Simulation summary

a Si dangling bond (backed by two N and one O) near the interface of SiO2 on Si3N4 (distance from interface 2 into the amorphous Si3N4: 0.7 Å) was studied in r²SCAN (remark: one site in one model; its depth differs with its charge; the same calculation in HSE06 missed its lab check), where its defect effective U parameter centered on charge state 0 equals 0.49 eV.